Computed values

## CaZrTeO6 in P312, N substituting for O, 1 in 18
AM05 results
net spin moment of the cell: 1 μB
largest spin moment on one atom: 0.556 μB

## (001) tetragonal MoCo8 surface in I4/mmm, no. 139, thickness t = 3.5 Å
GGA-PBEsol results
calculated band gap: 0.0 eV

## (11-20) trigonal SrLaCu2Sb2 surface in P-3m1, no. 164, thickness t = 6.6 Å
GGA-PBEsol results
surface energy: 1.0 J/m2

## (100) tetragonal AuAsO4 surface in I-4, no. 82, thickness t = 6.0 Å
r2SCAN+D3(BJ) results
surface energy: 0.6 J/m2